First-principles data

Q: What does r²SCAN give for Al6Cu5Ni [Cmmm]?
A: The product of resistivity and electron mean free path along the least favourable axis is 15.0 ×10⁻¹⁶ Ω m².

Q: What does HSE give for Ba2CaOs3O12 [C2]?
A: The computed band-gap energy is 1.37 eV.

Q: What does r²SCAN give for Rh6Sn3B2Bi2 [P-62m]?
A: The shortest Rh–B bond length is 2.17 Å, the shortest Sn–B bond length is 2.69 Å and the shortest Rh–Bi bond length is 2.93 Å.

Q: What does r²SCAN give for Ni5GeP2 [Immm]?
A: The P 3p orbital occupancy per atom is 3.7 and the normalized first moment of the occupied P 3p projected density of states about EF is -5.36 eV.

Task: estimate the r2SCAN+rVV10 result for C11H18EuI2N4O3 [P-1].
Answer: single-crystal elastic constant C45 2.3 GPa, single-crystal elastic constant C46 2.7 GPa and single-crystal elastic constant C56 0.7 GPa

Task: estimate the r2SCAN+rVV10 result for C26H36NiO4P2 [P-1].
Answer: shortest H–C bond length 1.08 Å, shortest C–O bond length 1.26 Å, C–C nearest-neighbor distance 1.39 Å, shortest C–P bond length 1.81 Å and shortest Ni–O bond length 2.02 Å

Task: estimate the r²SCAN result for AgKCO3 [Ibca].
Answer: energy above the convex hull 0.0 meV/atom, cohesive energy 4.73 eV per atom and D_calc 4.00 g/cc
When AgKCO3 (phase not stated) is measured, the density is 3.769 g/cm³.

Q: What does r²SCAN give for CoFeNb6 [Pm-3]?
A: The largest spin magnetic moment in an atom-centered sphere is 2.51 μ_B.